* niobium molybdenum germanide Nb6Mo5Ge (C2/m): mTASK DOS within ~0.4 eV of E_F 0.542 states/eV per atom
* Ti2CoAl intermetallic (Cm): PBEsol DOS within ~0.4 eV of E_F 1.043 states/eV per atom, maximum local spin moment 0.000 μB
* barium palladium rhodium germanide BaPdRhGe2 (I-4m2), neutral hydrogen interstitial (H_i), 25-site supercell: r2SCAN DOS within ~0.4 eV of E_F 0.544 states/eV per atom
* strontium platinum gold silicide Sr2Pt3AuSi4 (P-4m2), mercury-for-gold substitution (HgAu), 1 out of 4: N12 DOS within ~0.4 eV of E_F 0.410 states/eV per atom
* tantalum iridium silicide TaIrSi (Pnma): HSE06 DOS within ~0.4 eV of E_F 0.175 states/eV per atom
* Mo3SnS7Te (P3m1), Sb substituting for Mo (site 1 of 3), 16.7% Sb: rVV10 DOS within ~0.4 eV of E_F 0.183 states/eV per atom
* La2InGa4Al3 intermetallic (P-4m2), zinc-for-gallium substitution (ZnGa) (site 1 of 3), 1 out of 12: PBEsol (remark: doubtful: it relaxed to a cell whose proportions differ from the given one's by over 8%) DOS within ~0.4 eV of E_F 0.452 states/eV per atom
* AgS2SeY4 (P2/m), chlorine-for-sulfur substitution (ClS) (site 2 of 2), 1 out of 8: r2SCAN+SOC DOS within ~0.4 eV of E_F 0.515 states/eV per atom
* Y4Zn3In intermetallic (R-3m), aluminum-for-indium substitution (AlIn), 1 out of 4: HSE06 DOS within ~0.4 eV of E_F 0.582 states/eV per atom
* calcium copper oxide CaCu2O3 (Pmmn), gallium-for-copper substitution (GaCu), 1 out of 16: r2SCAN DOS within ~0.4 eV of E_F 0.286 states/eV per atom
* TiFeCo4 intermetallic (F-43m), copper-for-cobalt substitution (CuCo), 1 out of 16: GAM (remark: doubtful) DOS within ~0.4 eV of E_F 1.141 states/eV per atom, spin polarization near the Fermi level -60.86 %, net μ_spin per cell 31.03 μB, maximum local spin moment 2.938 μB
* delafossite PdCoO2 (R-3m), Lu substituting for Pd, 1 in 7: PBEsol DOS within ~0.4 eV of E_F 0.321 states/eV per atom
* ZrNi12 (I4/mmm): r2SCAN+rVV10 DOS within ~0.4 eV of E_F 1.220 states/eV per atom, spin polarization near the Fermi level -64.19 %, maximum local spin moment 0.607 μB
* SrPtNiGa2 intermetallic (P4/nmm), neutral native strontium interstitial (Sr_i), 30-site supercell: PBEsol DOS within ~0.4 eV of E_F 0.529 states/eV per atom
* InNZr2 MAX phase, phosphorus-for-nitrogen substitution (PN), doped with 25% phosphorus: LDA+SOC DOS within ~0.4 eV of E_F 0.447 states/eV per atom
* hafnium titanium nitride Hf6TiN7 (I4/mmm), carbon-for-nitrogen substitution (CN) (site 3 of 4), doped with 14.3% carbon: r2SCAN DOS within ~0.4 eV of E_F 0.312 states/eV per atom
* Nb3W2Mo2 intermetallic (Fmmm): r2SCAN DOS within ~0.4 eV of E_F 0.609 states/eV per atom
* AsHfSbZr (P63mc): BEEF-vdW DOS within ~0.4 eV of E_F 0.319 states/eV per atom
* Sc3Pd4Ag intermetallic (R-3m): OFR2 DOS within ~0.4 eV of E_F 0.590 states/eV per atom
* Au (Im-3m), cobalt substitutional (CoAu), doped with 6.25% cobalt: PBEsol DOS within ~0.4 eV of E_F 0.485 states/eV per atom, spin polarization near the Fermi level -39.71 %, net μ_spin per cell 1.521 μB, maximum local spin moment 1.724 μB
* hafnium silicide Hf5Si3 (P63/mcm), copper-for-silicon substitution (CuSi), 1 out of 12: r2SCAN+rVV10 DOS within ~0.4 eV of E_F 0.474 states/eV per atom
* tin bismuth selenide Sn5BiSe6 (C2/m), lead-for-tin substitution (PbSn) (site 3 of 3), 1 out of 20: TM (remark: doubtful: the cells may differ in a second way, such as a distortion that only some of them made, so their differences needn't come from the stated change) DOS within ~0.4 eV of E_F 0.322 states/eV per atom
* strontium manganese oxide Sr3Mn2O7 (I4/mmm), neutral oxygen monovacancy (VO) (site 2 of 3), 48-site supercell: PBEsol (remark: not the ground state; doubtful: the moment doesn't fit the electron count, so bands are partly filled on this k-mesh) DOS within ~0.4 eV of E_F 0.121 states/eV per atom, spin polarization near the Fermi level 61.76 %, net μ_spin per cell 25.85 μB, maximum local spin moment 2.736 μB
* V8Rh (I4/mmm): PBEsol DOS within ~0.4 eV of E_F 1.123 states/eV per atom